Computed values

Calculations on hafnium zirconium tin selenide (Hf₂ZrSnSe₈) (P3m1, #156) with r2SCAN+D3(BJ) yield a cell parameter a of 3.783 Å and a cell parameter along the c axis of 24.81 Å.
With optB88-vdW, we obtain for Bi substituting for Sb (site 2 of 2) in SbS2 (C2/m) (1 in 12) (remark: doubtful: it includes the strain energy of another functional's geometry) a substitution energy of -0.3 eV.
Calculations on a freestanding sheet of SnTeS₄ (C2/m, #12) (1 layer) with HSE06+D3 yield an electron affinity of 4.9 eV.
Calculations on a Ga dopant on an In site (site 2 of 2) in intermetallic AuAg₁₅In₄ (P4/mmm, #123) (1 in 8) with r²SCAN yield a substitution energy of 0.3 eV.
Calculations on an As dopant on a Se site in a sheet of ScSbSeTe₂ (1 in 4) with r2SCAN+rVV10 yield a substitution energy of 1.9 eV.
With r²SCAN, we obtain for Fe substituting for In (9-fold site) in La5In3O (Fmmm) (1 in 12) a cell parameter a of 12.04 Å, a unit-cell parameter b of 12.39 Å, a cell parameter along the c axis of 14.74 Å and a relative change in volume per atom of -1.067 %.
Calculations on sodium calcium chromium hydride (NaCaCrH₆) (F4̄3m, #216) with rMS-RPBEl yield a largest local spin magnetic moment μ_spin of 2.853 μ_B.
With r2SCAN+rVV10, we obtain for neutral antisite Ge on the Pd sublattice in palladium nickel germanide (PdNiGe) (P4/nmm, #129) (24-atom cell, from the pure elements) a formation enthalpy of 2.7 eV.
Calculations on a sheet of Ta2MoS5Se with GAM yield a density of states within about 0.4 eV of the Fermi energy of 0.587 states/eV per atom.
Calculations on SrPtAgGa2 (P4/nmm) with r2SCAN+SOC (remark: doubtful: it includes the strain energy of another functional's geometry) yield a formation energy of -0.7 eV per atom.
With SevenNet-l3i5 (machine-learned potential), we obtain for O substituting for N (next to 3 Sc and 3 Zr) in Sc3Zr5N8 (R-3m) (1 in 16) a substitution energy of -1.9 eV.
Calculations on the (100) surface of In6P5As (C2) (6.3 Å film) with HSE06 yield an electron affinity of 4.4 eV.
With rVV10, we obtain for a Te dopant on a Se site (site 2 of 3) in hafnium selenide (HfSe₃) (P2₁/m, #11) (1 in 24) a substitution energy of 0.5 eV.
With HSE06+D3(BJ), we obtain for a freestanding sheet of tungsten molybdenum vanadium selenide (WMoVSe₆) (Cm, #8) (2 layers) a theoretical energy band gap of 0.6 eV.
With PET-MAD-S 1.6 (machine-learned potential), we obtain for palladium platinum silicide (Pd₅Pt₃Si) (Imm2, #44) a θD from elastic constants of 209.6 K.
Calculations on Ni substituting for Zn in Mg2LaZn3 (P6/mmm) (1 in 18) with HSE06 (remark: doubtful) yield a substitution energy of 0.3 eV.